crystal, space group, system, functional, result
NiBa2O4, "I4/mmm, #139", "substitutional potassium on the barium site, doped with 10% potassium", v2-sregTM, mean density of states in a window of roughly ±0.4 eV centred on E_F 0.809 states/eV per atom; spin polarisation near the Fermi level -32.47 %; net magnetic moment of the simulation cell (spin only) 4.584 μB; maximum local spin moment 0.543 μB
MnCaF6, "Fm-3m, #225", -, PET-OMat-S (machine-learned potential), lowest optical-branch frequency at the BZ center (negative for an imaginary mode) 49.05 cm⁻¹